Computed values

Task: estimate the GGA-PBEsol result for ordered CuIn0.5Ga0.5Se2 (I-4, No. 82) (+4.5% uniaxial strain parallel to [001]).
Answer: lattice parameter a 5.578 angstrom, c lattice constant 11.89 angstrom, calculated density 5.634 g/cm³, average distance from each atom to its closest neighbor 2.438 angstrom, minimum first-shell distance around In 2.615 angstrom and maximum distance from In to its first-shell neighbors 2.615 angstrom